the reaction Rh(hfac)(CO)2(g) + 7/2 O3(g) → Rh(s) + 5/2 CF2O(g) + 1/2 CO2(g) + 4 CO(g) + 7/2 O2(g) + HF(g), hfac: hexafluoroacetylacetonate | ωB97M(2) with measured sublimation enthalpies (remark: the same calculation in ωB97M-V missed its lab check) | change in enthalpy on reaction, ΔH, at 298 K: -11.93 eV